| Formula | Space group | Functional | Valence-band spin splitting [meV] | Valence-band linear Rashba/Dresselhaus spin-splitting coefficient [eV Å] | Conduction-band spin splitting [meV] | Linear spin-splitting coefficient of the conduction band [eV Å] |
|---|---|---|---|---|---|---|
| Sr4ZrN4 | P-1 | r²SCAN + SOC | 0.00 | 0.00 | 0.00 | 0.00 |
| Rb3K(TeO3)2 | P-3m1 | r²SCAN + SOC | 0.00 | 0.00 | 0.00 | 0.00 |